Computed values

compound; space group; system; method; remark; result
tetragonal Nb3Ru4Al; P4/mmm, #123; (110) surface, d_slab = 4.3 Å; HSE06 hybrid DFT; -; computed band gap 0.0 eV
LaRhAsF; P4/nmm; (101) surface, 10.9 Å film; r2SCAN meta-GGA; -; "mean distance to the nearest neighbour 2.460 Å; distance between the film's outermost nuclei 10.38 Å; shortest distance between two atoms 2.318 Å"
hexagonal SrAu4Zn6; P-6m2, #187; neutral zinc vacancy (11-fold site), supercell size: 33 atoms; r2SCAN+D3(BJ)-ATM; -; density of states within about 0.4 eV of the Fermi level 0.331 states/eV per atom
rhombohedral Sb4Te3; R-3m, #166; (11-20) surface, d_slab = 8.6 Å; HSE06 hybrid DFT; -; ionization energy 4.6 eV
rhombohedral Sc2SnN; R-3m, #166; (11-20) surface, d_slab = 4.9 Å; r2SCAN meta-GGA; -; surface energy 1.5 J/m2
Ca5Zn4Ge; P4/mmm; -; PET-OMat-S (machine-learned potential); -; "elastic constant C44 27.57 GPa; Poisson's ratio (Hill average) 0.249; longitudinal speed of sound in a polycrystal 4.081 km/s; transverse speed of sound in a polycrystal 2.360 km/s; elastic Debye temperature 267.1 K"
Pd2Ag7; P-62m; -; r2SCAN meta-GGA; -; density of states within about 0.4 eV of the Fermi level 0.290 states/eV per atom
monoclinic YS2; P2_1/c, #14; (001) surface, d_slab = 7.7 Å; DFT-LDA; doubtful: it includes the strain energy of another functional's geometry; surface energy 1.0 J/m2
orthorhombic Pb7HgTe8; Pmmm, #47; -; M06-SX; -; "computed widest gap near the Fermi level 0.591 eV; computed gap between filled and empty levels 0.591 eV"
monoclinic AlGaIn6N6As2; Cm, #8; -; MS1; -; density of states within about 0.4 eV of the Fermi level 0.084 states/eV per atom
tetragonal TaNb2Si2; P4/mbm, #127; -; SOGGA; -; density of states within about 0.2 eV of the Fermi level 0.618 states/eV per atom
orthorhombic ScHfPt4Si2; Amm2, #38; germanium dopant on a silicon site (next to 3 Hf and 6 Pt), doped with 25% germanium; r2SCAN meta-GGA; -; "lattice constant a 6.939 Å; lattice constant b 3.794 Å; lattice constant c 9.762 Å; mean distance from the doped site to its 9 nearest neighbours 2.633 Å; change in volume per atom 1.157 %"
tetragonal Sn4GeTe5; I4, #79; (100) surface, d_slab = 14.7 Å; HSE06 hybrid DFT; -; computed smallest direct gap 0.927 eV
trigonal Co2AlGe2; P-3m1, #164; (0001) surface, d_slab = 9.4 Å; r2SCAN meta-GGA; -; density of states within about 0.2 eV of the Fermi level 0.371 states/eV per atom
monoclinic Na4Al2Sc2Te5Se3; Cm, #8; -; r2SCAN meta-GGA; -; "hole mass (harmonic mean over directions) 0.380 m_e; energy of mixing from Na2AlScTe4 and Na2AlScSe4 in the P2/m structure 22.80 meV/atom"
orthorhombic Th2Al2C3; Pnnm, #58; barium dopant on a thorium site, 1/8 substitution; r2SCAN meta-GGA; -; substitution energy 3.5 eV
C54 TiSi2; -; -; r2SCAN+D3(BJ)-ATM; -; density of states within about 0.4 eV of the Fermi level 0.341 states/eV per atom
orthorhombic CaZn2Sb2; Amm2, #38; (110) surface, d_slab = 12.2 Å; optPBE-vdW; doubtful: the cells may differ in a second way, such as a distortion that only some of them made, so their differences needn't come from the stated change; ionization energy 4.4 eV
monoclinic CsAsH2; Cm, #8; neutral arsenic vacancy, supercell size: 48 atoms; TPSSh; doubtful; net spin moment of the cell 1 μB
Ag7Al; I4/mmm; (100) surface, 4.0 Å film; r2SCAN meta-GGA; -; density of states within about 0.2 eV of the Fermi level 0.319 states/eV per atom
tetragonal Au12Cu3Zn; P4/mmm, #123; -; MACE-MPA-0 (machine-learned potential); -; bulk modulus 130 GPa
tetragonal BaZn3Al4; P4/mmm, #123; silicon dopant on an aluminum site, 1/16 substitution; r2SCAN meta-GGA; doubtful; substitution energy 0.4 eV
cubic CrPt6Cu; Fm-3m, #225; -; BEEF-vdW; -; "density of states within about 0.4 eV of the Fermi level 1.163 states/eV per atom; spin polarisation near the Fermi level 16.45 %; largest spin moment on one atom 2.896 μB"
tetragonal ScRuNiSi2; I-4m2, #119; (100) surface, d_slab = 5.8 Å; HSE06 hybrid DFT; -; work function 4.5 eV
monoclinic RhTeBr; C2/m, #12; isolated sheet, thickness 1 layer; r2SCAN+D3(BJ)-ATM; -; mean electron effective mass 0.38 m_e
tetragonal Sc2MoGa5; I4mm, #107; neutral molybdenum vacancy, supercell size: 32 atoms; r2SCAN meta-GGA; -; density of states within about 0.4 eV of the Fermi level 0.399 states/eV per atom
trigonal Cs2ThI6; P-3m1, #164; -; HSE06 hybrid DFT; -; "computed smallest direct gap 4.068 eV; hole mass (harmonic mean over directions) 1.155 m_e"
tetragonal YZnGa2; P4/mmm, #123; -; r2SCAN meta-GGA; -; density of states within about 0.4 eV of the Fermi level 0.319 states/eV per atom
hexagonal Y3PtAu2In3; P-62m, #189; (10-10) surface, d_slab = 6.6 Å; HSE06 hybrid DFT; doubtful; density of states within about 0.2 eV of the Fermi level 0.832 states/eV per atom
HgGe2S2; R-3m; (11-20) surface, 5.4 Å film; DFT (PBEsol); -; computed band gap 1.0 eV
tetragonal Y3NbRu4; P4/mmm, #123; cobalt dopant on a ruthenium site (8-fold site), 1/16 substitution; r2SCAN meta-GGA; -; substitution energy 0.6 eV
FeAlGe; P4/nmm; (001) surface, 10.9 Å film; HISS; doubtful: it includes the strain energy of another functional's geometry; surface energy 1.5 J/m2